Sb6SeTe8 [C2/m] | rev-vdW-DF2 (remark: doubtful: it includes the strain energy of another functional's geometry) | ΔE_f -0.11 eV/atom
VMoC [P3m1] | HSE06 | K_0 279 GPa